Computed values

* Ag2In2Li2ScY (space group P-4m2): r2SCAN unscreened intraband plasma energy 1.53 eV, ħω of the lowest plasmon 12.26 eV, αs (opaque sample) 51 %, daylight transmission at 10 nm thickness 27 %, hyperbolic spectral bandwidth Δ(ħω) 0.00 eV, mean imaginary dielectric constant ε₂ due to interband transitions at wavelengths of 800 to 2500 nm 20